{"compound": "clean monoclinic ZrO2(-111) slab", "system": "surface Zr atom (bonded to 6 O, and to O of the adsorbate; 0.9 Å below the adsorbate-free surface's top heavy atom; one of 2 alike) beside intact adsorbed CoCp(CO)2, at a coverage of 0.75/nm²", "method": "r2SCAN on r2SCAN+rVV10 geometries", "Bader charge of Zr (ground state) [e]": 2.65}